First-principles data

We ran r²SCAN+rVV10 on a Si atom (in Cl3Si; bonded to 3 Cl, and to O of the surface) of reacted Si2Cl6 (split into Cl2Si (on Ir and O), Cl3OSi (with O from the slab, on Ir) and Cl (on Ir)) on Ir(111) surface with a 1/4 ML (2×2) oxygen overlayer in fcc hollow sites (coverage 0.98 per nm²) (remark: other products may be lower) and found that its minimum Si–Cl bond length is 2.01 Å, its maximum bond distance r_max(Si–Cl) is 2.08 Å, its r(Si_ads–O_surf) is 1.60 Å and its height relative to the topmost heavy atom of the surface before adsorption is 2.5 Å.